## cubic diamond (C), substitutional H (H(C)), charge -1, 2 unpaired electrons, H relaxed off the site, no free-carrier scattering, 1e20 defects/cm³
PBEsol (partly with r2SCAN force constants) + T-matrix and Boltzmann transport results
remark: the same calculation in r2SCAN missed its lab check on dopants that give free carriers; leaves out scattering by the defect's spin or reorientation; from a small supercell, whose images affect the defect strongly
mean phonon-defect scattering rate from the force-constant change alone (4 THz): 0.38 ns⁻¹
mean phonon-defect scattering rate from the force-constant change alone (6 THz): 2.6 ns⁻¹
mean phonon-defect scattering rate from the force-constant change alone (8 THz): 38 ns⁻¹
mean phonon-defect scattering rate from the force-constant change alone (12 THz): 56 ns⁻¹
mean phonon-defect scattering rate from the force-constant change alone (16 THz): 140 ns⁻¹
mean phonon-defect scattering rate from the force-constant change alone (24 THz): 93 ns⁻¹

## 4H-SiC [No. 186], substitutional Fe on the C site (Fe(C)), 4H polytype, quasi-cubic (k) C site, neutral, Fe relaxed off the site, like an interstitial beside a vacancy, averaged over directions
HSE06 (partly with r2SCAN force constants) + T-matrix and Boltzmann transport results
remark: the same calculation in r2SCAN missed its lab check; from a small supercell, whose images affect the defect strongly
lattice thermal conductivity at 300 K (1e17 defects/cm³): 468 W/(m K)
lattice thermal conductivity at 300 K (1e18 defects/cm³): 441 W/(m K)
lattice thermal conductivity at 300 K (1e19 defects/cm³): 327 W/(m K)
lattice thermal conductivity at 300 K (1e20 defects/cm³): 164 W/(m K)

## a-Zr2Al2O7, reaction Zr-O + HF → Zr-F + H-O of one molecule with one Zr-O bond, at one 2.22 Å bond picked for a low product, with the attacked Zr bonded to 7 O, and the leaving O to 3 Zr at angles of 87° and 104° to the bond
r2SCAN+rVV10 results
remark: this method missed its lab check on reaction energies; a learned potential made the glass; other bonds change too; the search is unsure in glasses with a metal; the molecule splits at another bond first
reaction energy (from the free gas and the empty glass, negative if favourable): -1.55 eV

## gas-phase EI fragmentation pathway NbI3 + e⁻ → NbI2 + I⁺ + 2e⁻
r2SCAN-D4//ωB97X-D3(BJ) results
remark: not checked against measurements; includes a large, rough spin-orbit shift
thermochemical threshold energy at 0 K: 13.40 eV

## amorphous Ga-Zn mixed oxide with a molar Ga-to-Zn ratio of 1:2, Zn atom (neighbours O at 1.84, 1.85 and 1.94 Å; nearest metal Zn at 2.74 Å; 2.49 Å from the defect) at an O vacancy (charge +1; the missing O was bonded to 1 Ga and 2 Zn; nearest metals Zn at 1.7 Å, Ga at 1.9 Å, Zn at 2.5 Å, Zn at 3.4 Å and Zn at 3.4 Å)
r2SCAN results
remark: not checked against measurements; a learned potential made the glass; the isotropic part lacks core polarization; this form is never the stable one in HSE06
isotropic ⁶⁷Zn hyperfine coupling: -5.5 MHz
principal ⁶⁷Zn hyperfine value (smallest in size): -4.1 MHz
principal ⁶⁷Zn hyperfine value (middle in size): -5.9 MHz
principal ⁶⁷Zn hyperfine value (largest in size): -6.5 MHz

## aqueous cleavage of the Sc-N bond of Sc(OH)2(H2O)-NHSc(OH)2(H2O) (a cluster model of ScN) by H2O2 (keeping its O-O bond), 3 further explicit waters, etchant at 1 mol/L, an alternative to the lowest path found, a path on which the metal first binds the new group
ωB97M-V/SMD//B3LYP-D4 results
remark: this method missed its lab check; the metal has fewer neighbors than in many solids, so may react far more easily than its film; the metal may hold too few waters; ωB97M-V's barriers on metals are below measured ones; forms with a further bridge, which can be much lower, were left out
Gibbs energy barrier at 25 °C (largest rise from the reactants or any minimum reached first): 61.0 kJ/mol

## gas-phase reaction Ir(Me-amd)(chd) + H2 → IrH(chd) + HMe-amd, Me-amd: N,N'-dimethylacetamidinato, chd: 1,3-cyclohexadiene
transition-state theory on ωB97M(2)//PBE0-D3(BJ) results
remark: not checked against measurements; the saddle lies below the separated products; oxidative addition wasn't searched
log10 of the rate per molecule in s⁻¹ under 100 Pa of the co-reactant (200 °C): -6.9
log10 of the rate per molecule in s⁻¹ under 100 Pa of the co-reactant (300 °C): -3.8
log10 of the rate per molecule in s⁻¹ under 100 Pa of the co-reactant (400 °C): -1.7

## chlorine at the Σ5 (310)[001] symmetric tilt grain boundary in fcc copper, substituting for Cu 1.5 Å from the boundary plane, one solute atom per 0.81 nm²
r2SCAN results
remark: this method missed its lab check
segregation energy from a substitutional site in bulk Cu (negative if bound): -0.63 eV

## bare W(110), bis(cyclopentadienyl)dihydridomolybdenum adsorbed on a full inhibitor layer of acetic acid (bound by AcOH → C2H3O2* + ½ H2; 7.4 per nm²), 1.48 nm² cell, gas at 10 Pa
transition-state theory on rev-vdW-DF2//r2SCAN+rVV10 results
remark: not checked against measurements; with estimated vibrations
log10 of the equilibrium fractional coverage by the intact molecule, ignoring reactions (250 °C): -9.8

## amorphous InGaZnO4, In atom (neighbours O at 2.11, 2.12, 2.12, 2.20, 2.26 and 2.34 Å; nearest metal In at 3.16 Å; 4.02 Å from the defect) at an O vacancy holding two H (charge +1; as one H on metal and a hydroxyl; the missing O was bonded to 1 In and 2 Ga; nearest metals Ga at 2.0 Å, Ga at 2.2 Å, In at 2.3 Å, Zn at 2.9 Å and Zn at 3.0 Å)
r2SCAN results
remark: a learned potential made the glass; it may ionize in a larger cell; this form is never the stable one in HSE06
net s spin on the atom (in its PAW sphere): 0.005 electrons
net p spin on the atom (in its PAW sphere): 0.001 electrons
net d spin on the atom (in its PAW sphere): 0.000 electrons

## monoclinic (P21/c) HfO2 with Ce on 9.38% of the cation sites, stress-free, one quasi-random Hf29Ce3O64 cell
HSE06 results
remark: not checked against measurements
mean optical permittivity: 4.36

## amorphous In-Zn mixed oxide with a molar In-to-Zn ratio of 1:2, H atom (neighbours Zn at 1.82 Å (which has 3 O), In at 1.95 Å (4 O), In at 2.17 Å (5 O); nearest O at 2.73 and 2.76 Å) at an O vacancy holding two H (charge +1; as two H on metals; the missing O was bonded to 2 In and 2 Zn; nearest metals Zn at 1.9 Å, In at 2.1 Å, In at 2.3 Å, Zn at 3.0 Å and Zn at 3.4 Å)
HSE06 on r2SCAN geometries results
remark: a learned potential made the glass; this form is never the stable one in HSE06
isotropic ¹H hyperfine coupling: 20.3 MHz
principal ¹H hyperfine value (smallest in size): 17.0 MHz
principal ¹H hyperfine value (middle in size): 17.9 MHz
principal ¹H hyperfine value (largest in size): 25.9 MHz